First-principles data

β-Si3N4(0001) with 6.0 NH2 and 6.0 NH per nm², etch step (*N)2GeF2 + H2O(g) → (*N)GeF2(OH) + *NH (H2O breaking the Ge-N back bond; once the site has reacted with 1 HF; Ge in place of the reacting Si atom; the site also has a dative bond to *NH2), 1.50 nm² cell by r2SCAN+rVV10 (remark: charges from the smooth valence density) -> total Bader charge of the atoms that came from the gas (at the transition state) -0.09 e, total Bader charge of the atoms that came from the gas (with the products adsorbed) -0.21 e
(101) surface of α-cristobalite SiO2 with a single-silanol density of 4.9 nm⁻², etch step (*O)2GeF2 + HF(g) → (*O)GeF3 + *OH (HF breaking the Ge-O back bond; once the site has reacted with 1 HF; Ge in place of the reacting Si atom), lateral cell size: 1.63 nm² by r2SCAN+rVV10 (remark: charges from the smooth valence density) -> total Bader charge of the atoms that came from the gas (with the products adsorbed) 0.00 e